Computed values

[r2SCAN] Ni3AuAs8 in R-3: resistivity times mean free path along worst axis = 23.7 ×10⁻¹⁶ Ω m²
[r2SCAN] BaPtGe2 in Cmcm: resistivity times mean free path along worst axis = 47.7 ×10⁻¹⁶ Ω m²
[r2SCAN] CoPd2S2 in Ibam: resistivity times mean free path along worst axis = 23.8 ×10⁻¹⁶ Ω m²
[r2SCAN] CaNiSiN in P4/nmm: resistivity times mean free path along worst axis = 37.0 ×10⁻¹⁶ Ω m²